Simulation summary

Compound & Functional & Remark & Result \\
\hline
single W adatom on the Cu_0.75Ag_0.25 top layer of Cu(111) & transition-state theory on r2SCAN+rVV10 & not checked against measurements; the added element's arrangement is assumed; the prefactor is assumed, and may be tenfold off & rate per path of exchange with a surface atom (25 °C) 0.012 s⁻¹; rate per path of exchange with a surface atom (100 °C) 8.8 s⁻¹; rate per path of exchange with a surface atom (250 °C) 16000 s⁻¹; rate per path of exchange with a surface atom (400 °C) 980000 s⁻¹ \\
individual Al atom on the (100) surface of Au & transition-state theory on PBEsol with r2SCAN+rVV10's prefactor & the same calculation in r2SCAN+rVV10 missed its lab check on barriers; the prefactor is assumed, and may be tenfold off; only a scale, as the barrier is under 3 kT & rate per path of exchange with a surface atom (400 °C) 5.2e+11 s⁻¹ \\
individual Rh atom on the (100) surface of Ni & transition-state theory on r2SCAN+rVV10 with RPBE's prefactor & this method missed its lab check on barriers; the prefactor is assumed, and may be tenfold off & rate per path of exchange with a surface atom (25 °C) 8.8e-08 s⁻¹; rate per path of exchange with a surface atom (100 °C) 0.00074 s⁻¹; rate per path of exchange with a surface atom (250 °C) 22 s⁻¹; rate per path of exchange with a surface atom (400 °C) 6600 s⁻¹ \\
individual Bi atom on the (100) surface of Pd & transition-state theory on RPBE with PBEsol's prefactor & the same calculation in r2SCAN+rVV10 missed its lab check on barriers; the program warned about an electronic state; the slab's magnetism may be an artefact; the prefactor is assumed, and may be tenfold off & rate per path of exchange with a surface atom (25 °C) 5.9e-05 s⁻¹; rate per path of exchange with a surface atom (100 °C) 0.12 s⁻¹; rate per path of exchange with a surface atom (250 °C) 770 s⁻¹; rate per path of exchange with a surface atom (400 °C) 97000 s⁻¹ \\
single Co adatom on the Mo_0.75Sb_0.25 top layer of Mo(110) & transition-state theory on RPBE with r2SCAN+rVV10's prefactor & not checked against measurements; the adatom is metastable, as it's lower once it enters or rearranges the surface; functionals disagree on its spin; the added element's arrangement is assumed; the prefactor is assumed, and may be tenfold off & rate per path of exchange with a surface atom (25 °C) 1.7e+08 s⁻¹; rate per path of exchange with a surface atom (100 °C) 1.1e+09 s⁻¹; rate per path of exchange with a surface atom (250 °C) 9.9e+09 s⁻¹; rate per path of exchange with a surface atom (400 °C) 3.3e+10 s⁻¹ \\
individual W atom on the (100) surface of Ta & transition-state theory on r2SCAN+rVV10 & this method missed its lab check on barriers; the prefactor is assumed, and may be tenfold off & rate per path of exchange with a surface atom (25 °C) 1.3e-23 s⁻¹; rate per path of exchange with a surface atom (100 °C) 1.6e-16 s⁻¹; rate per path of exchange with a surface atom (250 °C) 2e-08 s⁻¹; rate per path of exchange with a surface atom (400 °C) 0.00063 s⁻¹ \\
a single W adatom on Al(111) with W in a quarter of its top layer & transition-state theory on r2SCAN+rVV10 & not checked against measurements; the adatom is partly embedded, or the surface buckles under it; the added element's arrangement is assumed; the prefactor is assumed, and may be tenfold off & rate per path of exchange with a surface atom (25 °C) 130000 s⁻¹; rate per path of exchange with a surface atom (100 °C) 5.7e+06 s⁻¹; rate per path of exchange with a surface atom (250 °C) 4.6e+08 s⁻¹; rate per path of exchange with a surface atom (400 °C) 5.6e+09 s⁻¹ \\
a single Co adatom on two layers of pseudomorphic Cu on Rh(111) & transition-state theory on r2SCAN+rVV10 with PBEsol's prefactor & not checked against measurements; the program warned about an electronic state; the slab's magnetism may be an artefact; the added element's arrangement is assumed; the prefactor is assumed, and may be tenfold off & rate per path of exchange with a surface atom (25 °C) 96 s⁻¹; rate per path of exchange with a surface atom (100 °C) 12000 s⁻¹; rate per path of exchange with a surface atom (250 °C) 3.1e+06 s⁻¹; rate per path of exchange with a surface atom (400 °C) 6.7e+07 s⁻¹ \\